First-principles data

According to GGA-PBE, Bi1 I4 Li1 (space group Imma) has a computed band gap E<sub>g</sub> of 1.69 eV.
At the GW (G0W0 from PBE) level, Hf1 O4 Si1 (space group F-43m) shows a computed band gap E<sub>g</sub> of 7.06 eV. Experimentally, Hf1 O4 Si1 (amorphous) has a band gap of 6.0 eV.
At the GGA-PBEsol level, Au1 Br2 Cl1 Cs1 (space group Cm) (sheared by +2.25% between the [100] and [010] axes) shows a computed band gap E<sub>g</sub> of 0.25 eV.
According to HSEsol, Ag1 Au2 Cu1 Na12 O8 (space group Amm2) (ε<sub>biax</sub> = -2% in the (001) plane) has a computed band gap E<sub>g</sub> of 2.99 eV.